monoclinic HfO2 (P21/c), Sn on Hf's site next to interstitial O, charge +1, spin 1/2, about C1 symmetry / PBEsol on HSE06 geometries / N↑ − N↓ summed over all Hf atoms: -0.01 electrons / N↑ − N↓ summed over all O atoms: 1.01 electrons / N↑ − N↓ summed over all Sn atoms: 0.01 electrons